When AuAg2Cu2In7 (space group P2) (at 2 GPa) is calculated with LAK, the density of states within about 0.4 eV of the Fermi energy is 0.340 states/eV per atom.